{"compound": "manganese orthotellurate", "space_group": "R-3", "method": "Meep, on r²SCAN with the gap of HSE06", "wire-grid extinction ratio at 248 nm [dB]": 3.8, "wire-grid transmittance at 248 nm [%]": 85}
{"compound": "Ni₃AlO₆", "space_group": "R3", "method": "Meep, on r²SCAN", "wire-grid extinction ratio at 248 nm [dB]": 15.3, "wire-grid transmittance at 248 nm [%]": 41}